crystal, space group, case, theory, remark, result
Hf3ZrO8, C2/m, "neutral Hf vacancy (site 2 of 2), 36-atom cell", DFT (PBEsol), -, total spin moment ms of the cell 3.913 μ_B; largest on-site spin moment 0.469 μ_B
In₂Ga₅PAs₆, No. 160, "neutral arsenic self-interstitial (Asᵢ), 42-atom supercell", DFT (PBEsol), doubtful: it relaxed to a cell whose proportions differ from the given one's by over 8%, total spin moment ms of the cell 0.353 μ_B; largest on-site spin moment 0.044 μ_B
Cs2PbCl6, P-3, "neutral Cl vacancy, 27-atom cell", TM, -, total spin moment ms of the cell 1 μ_B; largest on-site spin moment 0.206 μ_B
BaB2VO6, R-3, "Hg substituting for B, 1 in 8", WC, -, total spin moment ms of the cell 3 μ_B; largest on-site spin moment 1.016 μ_B
Cu2MnSiS4, I-42m, "neutral Si vacancy, 32-atom cell", DFT (PBEsol), -, total spin moment ms of the cell 16 μ_B; largest on-site spin moment 4.003 μ_B
wurtz-stannite Ag₂CdSiS₄, -, "copper incorporated on the cadmium sublattice (CuCd), 1 of 4 replaced", SCAN+rVV10, "doubtful: the moment doesn't fit the electron count, so bands are partly filled on this k-mesh", total spin moment ms of the cell 0.703 μ_B; largest on-site spin moment 0.155 μ_B
chalcopyrite ZnSnP₂, -, "cobalt incorporated on the tin sublattice (CoSn), 1 of 8 replaced", r2SCAN meta-GGA, -, total spin moment ms of the cell 0.997 μ_B; largest on-site spin moment 1.271 μ_B
K₄Ru₂OCl₁₀, No. 139, "tellurium incorporated on the chlorine sublattice (TeCl) (1-fold site), 1 of 20 replaced", r2SCAN meta-GGA, -, total spin moment ms of the cell 1 μ_B; largest on-site spin moment 0.871 μ_B
Cr₃Mn₃O₈, No. 12, "vanadium incorporated on the chromium sublattice (site 1 of 2), 1 of 6 replaced", r2SCAN+rVV10, not the ground state, total spin moment ms of the cell 45 μ_B; largest on-site spin moment 4.134 μ_B
Ruddlesden-Popper Ba₂ZrO₄, No. 139, "cesium incorporated on the barium sublattice (CsBa), 1 of 10 replaced", r2SCAN+D3(BJ), doubtful, total spin moment ms of the cell 1 μ_B
Ca₄PAsBr₂, No. 10, "neutral vacancy on the calcium sublattice (VCa) (next to 1 As, 3 Br and 2 P), 32-atom supercell", r2SCAN meta-GGA, -, total spin moment ms of the cell 2 μ_B; largest on-site spin moment 0.240 μ_B
HfS3, P21/m, "Li substituting for Hf, 1 in 8", r2SCAN+D3(BJ), -, total spin moment ms of the cell 1 μ_B; largest on-site spin moment 0.174 μ_B
Ba₂GaAsO, No. 2, "neutral vacancy on the arsenic sublattice (VAs), 30-atom supercell", vdW-DF2, "doubtful: the moment doesn't fit the electron count, so bands are partly filled on this k-mesh", total spin moment ms of the cell 0.895 μ_B; largest on-site spin moment 0.050 μ_B
Pd5Au2Cu, Pbam, "Ni substituting for Pd (site 3 of 3), 1 in 20", HSE06 hybrid DFT, doubtful, total spin moment ms of the cell 0.046 μ_B
CmO₂, No. 225, "yttrium incorporated on the Cm sublattice (YCm), 1 of 8 replaced", r2SCAN meta-GGA, -, total spin moment ms of the cell 41 μ_B; largest on-site spin moment 5.865 μ_B
SrMg₂Ti₂O₇, No. 44, "neutral strontium self-interstitial (Srᵢ), 24-atom supercell", DFT (PBEsol), "doubtful: the moment doesn't fit the electron count, so bands are partly filled on this k-mesh", total spin moment ms of the cell 0.509 μ_B; largest on-site spin moment 0.102 μ_B
Fe₂P₂O₇, No. 12, "silicon incorporated on the phosphorus sublattice (SiP), 1 of 6 replaced", HSE06 hybrid DFT, -, total spin moment ms of the cell 25 μ_B; largest on-site spin moment 3.960 μ_B
SrBeAsH, No. 156, "neutral hydrogen self-interstitial (Hᵢ), 36-atom supercell", DFT (PBEsol), doubtful, total spin moment ms of the cell 0.481 μ_B; largest on-site spin moment 0.069 μ_B
Rb₃ZnH₅, No. 140, "antimony incorporated on the zinc sublattice (SbZn), 1 of 4 replaced", r2SCAN meta-GGA, -, total spin moment ms of the cell 1 μ_B; largest on-site spin moment 0.236 μ_B
InNbO4, P2/c, "Er substituting for Nb, 1 in 4", DFT (PBEsol), -, total spin moment ms of the cell 5 μ_B; largest on-site spin moment 3.127 μ_B
Rb₂CuBr₃, No. 62, "neutral copper self-interstitial (Cuᵢ), 48-atom supercell", r2SCAN meta-GGA, -, total spin moment ms of the cell 1 μ_B; largest on-site spin moment 0.237 μ_B
CsFeF₄, No. 129, "neutral vacancy on the cesium sublattice (VCs) (site 1 of 2), 24-atom supercell", BLYP, not the ground state, total spin moment ms of the cell 19 μ_B; largest on-site spin moment 3.956 μ_B
rock-salt PbTe, -, "tin incorporated on the tellurium sublattice (SnTe), 1 of 16 replaced", r2SCAN meta-GGA, doubtful, total spin moment ms of the cell 0.250 μ_B; largest on-site spin moment 0.082 μ_B
BaMnP₂Se₈, No. 147, "silicon incorporated on the phosphorus sublattice (SiP), 1 of 6 replaced", Hartree-Fock, -, total spin moment ms of the cell 8 μ_B; largest on-site spin moment 4.614 μ_B
Cs₃SO₄F, No. 215, "neutral hydrogen at an interstitial site (Hᵢ), 36-atom supercell", BLYP, -, total spin moment ms of the cell 1 μ_B
CsHS₂O₇, No. 2, "phosphorus incorporated on the oxygen sublattice (PO) (site 7 of 7), 1 of 28 replaced", DFT-LDA, -, total spin moment ms of the cell 1 μ_B; largest on-site spin moment 0.895 μ_B
ilmenite MgTiO₃, -, "hydrogen incorporated on the oxygen sublattice (HO), 1 of 24 replaced", r2SCAN meta-GGA, -, total spin moment ms of the cell 1 μ_B; largest on-site spin moment 0.451 μ_B
InAl₆Sb₇, No. 160, "neutral vacancy on the aluminum sublattice (VAl) (site 6 of 6), 42-atom supercell", r2SCAN+D3(BJ)-ATM, "doubtful: the moment doesn't fit the electron count, so bands are partly filled on this k-mesh", total spin moment ms of the cell 1.608 μ_B; largest on-site spin moment 0.189 μ_B
Mg₃MoN₄, No. 31, "gallium incorporated on the magnesium sublattice (GaMg) (site 1 of 2), 1 of 12 replaced", mBJ, "doubtful: the run may have ended in a false, metastable or unconverged electronic or spin state", total spin moment ms of the cell 0.048 μ_B; largest on-site spin moment 0.056 μ_B
TlCuHfSe₃, No. 63, "cadmium incorporated on the thallium sublattice (CdTl), 25% Cd substitution", r2SCAN meta-GGA, -, total spin moment ms of the cell 1 μ_B; largest on-site spin moment 0.315 μ_B
β-Al₂TiO₅, -, "palladium incorporated on the aluminum sublattice (PdAl), 25% Pd substitution", r2SCAN meta-GGA, -, total spin moment ms of the cell 1 μ_B; largest on-site spin moment 0.569 μ_B
Y₂ZnMnO₆, No. 12, "antimony incorporated on the manganese sublattice (SbMn), 1 of 4 replaced", r2SCAN-L, -, total spin moment ms of the cell 10 μ_B; largest on-site spin moment 3.551 μ_B